First-principles data

| formula | symmetry | case | functional | remark | result |
|---|---|---|---|---|---|
| rhombohedral BaGa | R-3m, #166 | neutral oxygen interstitial defect (O_i), simulation box of 28 atoms | DFT-LDA | doubtful | net spin moment of the cell 0.001 μB |
| monoclinic TaNbGe4 | C2/m, #12 | (010) surface, 10.1 Å thick film | PET-OMat-S (machine-learned potential) | - | surface energy 1.7 J/m2 |
| Cs2KIrH6 | Fm-3m | neutral K-on-Cs antisite, 40-atom cell | HSE06 hybrid DFT | - | calculated widest gap near the Fermi level 3.972 eV; calculated gap between filled and empty levels 3.972 eV |
| hexagonal Mg6Y2Zr | P6/mmm, #191 | - | DFT (PBEsol) | - | density of states within about 0.4 eV of the Fermi level 0.854 states/eV per atom |